Simulation summary

DFT (r2SCAN) predicts that cubic perovskite potassium nickel trifluoride (+1.5% equibiaxial strain in (001)) has a density of 3.948 g/cm³, a mean distance to the nearest neighbour of 2.170 Å, a shortest distance from K to its first shell of neighbours of 2.834 Å, a longest distance from K to its first shell of neighbours of 2.866 Å and a strain normal to the (001) plane of -0.802 %. As measured, unstrained KNiF3 (cubic perovskite, Pm-3m) has a density of 3.986 g/cm³ (298 K, X-ray density).

TASK gives BiPbTe3 (P21/m, monoclinic) (lattice fixed to that of GeBiTe3) a calculated band gap of 0.00 eV.

hybrid DFT (HSE06) predicts that Ir5Fe2Si (Pbam, orthorhombic) (remark: not the ground state) has a magnetic moment of 1.20 μB/atom.

DFT (PBEsol) predicts that V2MoAl (P42/mmc) has a density of states within about 0.2 eV of the Fermi level of 1.456 states/eV per atom.